Computed values

[HSE06 hybrid DFT] single O vacancy in the near-interface region of an amorphous SiO₂/(2̄01)-oriented β-Ga₂O₃ structure, 1.0 Å into the β-Ga2O3 from interface 1, at a site bonded to 3 Ga (remark: one site in one model; a metastable level; this method missed its lab check): transition level above valence band of amorphous SiO2 (+1/0) = 3.12 eV, transition level below conduction band of amorphous SiO2 (+1/0) = 4.35 eV